Simulation summary

We ran HSE06 on r²SCAN+rVV10 geometries on rutile TiO2 with 2 Ga for Ti and 2 Ta for Ti in 8 formula units (lowest arrangement found, stress-free, space group Cm) (remark: not checked against measurements) and found that its calculated band gap is 3.71 eV.

When the reaction NH3* → NH2* + H* on Ru(0001) precovered with 1.9 (EtCp) per nm² (1.59 nm² cell) is calculated with rev-vdW-DF2 (remark: this method missed its lab check on clean surfaces' barriers), the activation barrier from the adsorbed reactant is 1.11 eV, the reverse activation barrier from the separately adsorbed products is 1.44 eV and the energy of the transition state relative to the gas-phase reactant is 0.31 eV.

We ran BEEF-vdW on rev-vdW-DF2 geometries on an ordered monolayer of the thiol C8H18S (R-SH → RS* + ½ H2, R = octyl) on bare Mo(110) (4.09 molecules per nm², 2 per cell) (remark: not checked against measurements) and found that its reaction energy per molecule (from the uncoated surface and the gas, negative if favourable) is -2.67 eV and its work function of the uncoated surface is 4.80 eV.

When antipolar orthorhombic (Pbca) Hf0.5Zr0.5O2 doped with 18.8 cat.% Al, charge-compensated by oxygen vacancies on 4.69% of the O sites (no applied stress, one SQS realization with cell contents Hf13Zr13Al6O61) is calculated with r²SCAN+rVV10, the effective coordination number of O is 3.1 and the mean bond length of O is 2.070 Å.

We ran transition-state theory on r²SCAN+rVV10 on the reaction [C5H7O2]* + RuCpEt(CO)2 → [C5H7O2]Ru(C5H5)Et(CO)* + CO (RuCpEt(CO)2 = dicarbonyl(cyclopentadienyl)(ethyl)ruthenium) at a full inhibitor layer of acetylacetone (enol) (bound by Hacac + NH2* → C5H7O2* + NH3; 3.4 per nm²) on amorphous Si3N4 film surface with NH2 and NH site densities of 4.3 and 4.3 nm⁻², respectively (lateral cell area 1.16 nm², under 10 Pa of gas) (remark: not checked against measurements; an unconfirmed saddle; its edge-sharing tetrahedra may be unusually reactive; one patch of a glass that a learned potential made; the slab has a lower form; with estimated vibrations) and found that its log10 of the net rate per site in s⁻¹, ignoring competing reactions (150 °C) is -22.2, its log10 of the net rate per site in s⁻¹, ignoring competing reactions (250 °C) is -18.5 and its log10 of the net rate per site in s⁻¹, ignoring competing reactions (350 °C) is -15.9.

We ran r²SCAN on r²SCAN+rVV10 geometries on one He atom in P-doped amorphous SiO2 (PSG) with eight Si atoms for every P atom (simulation cell Si32P4O74) (remark: not checked against measurements; the glass is a bond-switching model) and found that its solution energy at the lowest site (from the free gas, negative if bound, median over 5 cells) is 0.00 eV.

When Co replacing Cu at the (211) twin in θ CuAl2 (solute concentration at the boundary of 1 atom/0.74 nm²) is calculated with RPBE (remark: not checked against measurements), the Rice-Wang change in the work of separation per solute atom (negative if embrittling) (solute at its most stable site on either fracture surface) is 0.04 eV.

We ran RPBE + transition-state theory with r²SCAN vibrations on an Al vacancy (VAl) in Os2Al3 in I4/mmm (remark: the same calculation in r2SCAN missed its lab check on diffusion in compounds; uses lower magnetic states in which it wasn't relaxed) and found that its log10 of the defect's own diffusion coefficient in cm²/s at 300 °C (in the basal plane) is -10.3.

When one Hf atom on free-standing pristine monolayer 1H-WS2 is calculated with r²SCAN+rVV10 (remark: not checked against measurements; a trap on the path costs more to leave; assumes that the spin changes freely), the barrier to pass through the sheet from where it lands is 3.27 eV.

When the gas-phase dissociative ionization e⁻ + Pt(MeCp)Me3 → PtMe3⁺ + MeCp + 2 e⁻ is calculated with ωB97M-V//ωB97X-D3(BJ) (remark: not checked against measurements), the thermochemical threshold energy at 0 K is 9.84 eV.

When an O atom (bonded to 2 Si at 1.62 to 1.66 Å with an angle of 142°; 3.3 Å from the defect's centre; 0.9 Å into the amorphous SiO2 from the interface) at a Si dangling bond (backed by three Si, a centre of the Pb family) (charge 0; spin moment 1 μB; 0.8 Å into the Si from the interface) in a stack of Si(110)–SiO2 interface is calculated with r²SCAN ΔSCF on HSE06 geometries (remark: atoms' shifts narrowly missed their lab check; one small model of the interface; the mean of any spin-split line), the core-level O 1s binding-energy shift (relative to the same atom without the defect) is 0.00 eV.

We ran PBEsol + Boltzmann transport with a constant mean free path on ZrCu in P21/m (r2SCAN structure, axes a < b < c) (remark: not checked against measurements; the lattice has imaginary phonons at 295 K in one or more functionals) and found that its transverse orbital magnetoresistance Δρ/ρ (averaged over three axes, with field times mean free path at 100 T nm) is 1.4 %, its transverse orbital magnetoresistance Δρ/ρ (averaged over three axes, with field times mean free path at 1000 T nm) is 39 %, its longitudinal orbital magnetoresistance Δρ/ρ (averaged over three axes, with field times mean free path at 100 T nm) is 0.62 % and its longitudinal orbital magnetoresistance Δρ/ρ (averaged over three axes, with field times mean free path at 1000 T nm) is 14 %.

We ran HSE06 + Boltzmann transport with a constant mean free path on ScCoB4 in Pbam (r2SCAN structure, axes c < a < b) (remark: the same calculation in r2SCAN missed its lab check; the mean Hall coefficient's sign depends on the scattering that is assumed) and found that its ordinary weak-field Hall coefficient at 295 K (negative if electron-like) (field along a) is -1.39 ×10⁻¹⁰ m³/C, its ordinary weak-field Hall coefficient at 295 K (negative if electron-like) (field along b) is 0.706 ×10⁻¹⁰ m³/C, its ordinary weak-field Hall coefficient at 295 K (negative if electron-like) (field along c) is -3.05 ×10⁻¹⁰ m³/C and its ordinary weak-field Hall coefficient at 295 K (negative if electron-like) (averaged over directions) is -1.25 ×10⁻¹⁰ m³/C.

When a pair made of a N vacancy and Sc substituting for Ga (VN–ScGa) in GaN (M_tot = 0 μ_B at q = +3, M_tot = 1 μ_B at q = +2, metastable state at q = +2) is calculated with HSE06 + one-dimensional multiphonon theory (remark: the pair isn't bound at some charges; one vibration describes it poorly; other routes probably dominate; such values missed their lab check badly, and real capture can be far faster), the direct multiphonon capture cross-section at 300 K (electron capture at charge +3) is 1.9e-24 cm², the direct multiphonon capture cross-section at 450 K (electron capture at charge +3) is 1e-23 cm², the direct multiphonon capture coefficient at 300 K (electron capture at charge +3) is 5e-17 cm³/s and the activation energy of the capture cross-section near 300 K (electron capture at charge +3) is 0.08 eV.

We ran DFT-PBEsol on polar orthorhombic (Pca21) HfO2 with Ca on 3.12% of the cation sites and compensating vacancies on 1.56% of the O sites ((001) film at -2% biaxial strain, one quasi-random Hf31CaO63 cell) (remark: not checked against measurements) and found that its mean static permittivity (at fixed strain) is 20.7, its static permittivity normal to the film (at fixed strain) is 21.9, its mean optical permittivity is 5.08, its static permittivity along the long axis a (at fixed strain) is 18.5, its static permittivity along b (at fixed strain) is 21.7 and its static permittivity along the polar axis c (at fixed strain) is 21.9.

When a freestanding Hf0.5Zr0.5O2 membrane with (101) faces and 8 cation layers, derived from the polar oIII polymorph (Pca2_1) (polar axis along c, alternating Hf/Zr layers, 1 OH⁻ added to the positive face and 1 H⁺ to the negative face per 1×2 cell (74 Å²)) is calculated with one-shot HSE06 on r²SCAN+rVV10 orbitals and geometries (remark: not checked against measurements; includes the effect of the field from its faces' net charge), the excess energy per surface area (mean of both faces, relative to the crystal and free H2O at 0 K) is 1.437 J/m², the energy relative to the bulk monoclinic (P21/c) phase and free H2O at 0 K is 478.9 meV per cation and the energy change from the bare film (per pair of charges put on the faces, taking up H2O, negative if favorable) is -3.359 eV.